First-principles data

Formula	System	Theory	Remark	Result
a-In–Ga–Zn–O with cation ratio In:Ga:Zn = 2:2:1	O atom (bonded to 1 In, 2 Ga and 1 Zn; 3.35 Å from the defect) at interstitial H (charge +1; as a hydroxyl; nearest metals In at 2.6 Å, Ga at 2.6 Å, In at 2.7 Å, Ga at 2.7 Å and Ga at 3.0 Å)	HSE06 on r²SCAN geometries	such values missed their lab check; a learned potential made the glass	nuclear quadrupole coupling constant C_Q of ¹⁷O 4.06 MHz
amorphous Ga2O3 (a-Ga2O3)	O atom (bonded to 3 Ga; 3.11 Å from the defect) at an O vacancy holding one H (charge +1; as H on metal; the missing O was bonded to 3 Ga; nearest metals Ga at 1.7 Å, Ga at 2.0 Å, Ga at 2.0 Å, Ga at 2.9 Å and Ga at 3.1 Å)	r2SCAN	such values missed their lab check; a learned potential made the glass	nuclear quadrupole coupling constant C_Q of ¹⁷O 5.92 MHz; electric-field-gradient (EFG) asymmetry η 0.39
amorphous InGaZnO4 (a-InGaZnO4)	O atom (bonded to 1 In, 1 Ga and 2 Zn; 3.28 Å from the defect) at an O vacancy holding two H (charge +2; as one H on metal and a hydroxyl; the missing O was bonded to 2 In and 1 Ga; nearest metals Ga at 1.8 Å, In at 2.1 Å, In at 3.0 Å, Ga at 3.7 Å and Ga at 3.7 Å)	r2SCAN	such values missed their lab check; a learned potential made the glass	nuclear quadrupole coupling constant C_Q of ¹⁷O 3.55 MHz; electric-field-gradient (EFG) asymmetry η 0.30
amorphous In-Ga-Zn oxide (In:Ga:Zn = 4:2:3)	O atom (bonded to 2 In, 1 Ga and 1 Zn at 1.96 to 2.32 Å), defect-free, quenched sample 5	r2SCAN	such values missed their lab check; a learned potential made the glass	nuclear quadrupole coupling constant C_Q of ¹⁷O 2.96 MHz; electric-field-gradient (EFG) asymmetry η 0.57
a-In-Ga-O (cation ratio In:Ga = 3:1)	O atom (bonded to 4 In; 2.86 Å from the defect) at interstitial H (charge +1; as a hydroxyl; nearest metals Ga at 2.3 Å, In at 2.6 Å, In at 2.8 Å, In at 3.0 Å and In at 3.0 Å)	LAK on r²SCAN geometries	such values missed their lab check; a learned potential made the glass	nuclear quadrupole coupling constant C_Q of ¹⁷O 3.14 MHz
amorphous In2O3	O atom (bonded to 4 In at 2.12 to 2.20 Å), defect-free, quenched sample 4	r2SCAN	such values missed their lab check; a learned potential made the glass; the sign means little, as η is near 1	nuclear quadrupole coupling constant C_Q of ¹⁷O -1.71 MHz; electric-field-gradient (EFG) asymmetry η 0.96
a-In-Ga-O (cation ratio In:Ga = 1:2)	O atom (bonded to 1 In and 2 Ga; to 2 In and 2 Ga without the defect; 3.92 Å from the defect) at an O vacancy (charge +2; the missing O was bonded to 1 In and 2 Ga; nearest metals Ga at 1.7 Å, Ga at 1.9 Å, In at 2.2 Å, In at 3.2 Å and Ga at 3.5 Å)	r2SCAN	such values missed their lab check; a learned potential made the glass	nuclear quadrupole coupling constant C_Q of ¹⁷O 4.65 MHz; electric-field-gradient (EFG) asymmetry η 0.67
a-In–Ga–Zn–O with cation ratio In:Ga:Zn = 2:1:3	O atom (bonded to 1 In, 1 Ga and 1 Zn; 3.82 Å from the defect) at an O vacancy (charge 0; the missing O was bonded to 1 In and 2 Zn; nearest metals In at 1.2 Å, Zn at 2.3 Å, Zn at 2.4 Å, In at 3.0 Å and Zn at 3.1 Å)	LAK on r²SCAN geometries	such values missed their lab check; a learned potential made the glass; includes a lasting rearrangement of the glass	nuclear quadrupole coupling constant C_Q of ¹⁷O 4.47 MHz